crystal, system, method, surface formation energy [J m-2]
mu-Ta6Ni7 (10-11) surface, 12.3 Å thick film, DFT (PBEsol), 3.0